DFT results

We ran r2SCAN on cubic GeF₃ [No. 225] and found that its bulk modulus is 70 GPa.
When cubic Na₆ZnF₈ [No. 225] is calculated with HSE06, the calculated band gap is 7.41 eV.